Simulation summary

Compound & Space group & Functional & Remark & Energy of mixing from MgSc6HfO12 and MgIn6HfO12 in the C2 structure [meV/atom] \\
\hline
MgSc4In2HfO12 & C2, monoclinic & DFT-LDA & doubtful: it includes the strain energy of another functional's geometry & -5.647 \\